First-principles data

HSE06 on r²SCAN geometries gives an H atom (neighbours Ga at 1.64 Å (which has 5 O), Ga at 1.71 Å (4 O); nearest O at 2.25 and 2.38 Å) at interstitial H (charge -1; as H on metal; nearest metals Ga at 1.6 Å, Ga at 1.7 Å, Ga at 2.8 Å, Ga at 3.0 Å and Ga at 3.1 Å) in amorphous gallium-zinc oxide (5:1 Ga:Zn) (remark: such values missed their lab check, which had only other elements; a learned potential made the glass; usually not the lowest form at this charge) a quadrupole coupling C_Q of ²H of 0.099 MHz and a field-gradient asymmetry η of 0.11.